crystal & symmetry & theory & density of states at the Fermi level with spin-orbit coupling [per eV per atom] \\
\hline
monoclinic Mg-Au-Zn compound Mg₂AuZn₆ & C2/m & DFT (r2SCAN) & 0.22 \\
tetragonal La-Pt-Ag-Ga compound La₂Pt₄AgGa₃ & P4̄m2 & DFT (r2SCAN) & 0.39 \\